DFT results

Formula	Space group	Case	Theory	Result
cubic NiCuAl₂	Fm3̄m	(110) slab, 10.3-Å-thick slab	vdW-DF2	work function 4.8 eV
trigonal Pt₄PdCu₇	P3̄m1	cadmium at the copper position (site 1 of 4), 14.3% Cd doping	WC	density of states within about 0.4 eV of the Fermi level 0.459 states/eV per atom